According to r²SCAN+D3(BJ), neutral antisite In on the Ag sublattice (10-fold site) in SnIn$_{6}$Ag$_{12}$ [R-3, #148] (38-atom supercell, elemental reference states) has a formation energy of -0.15 eV.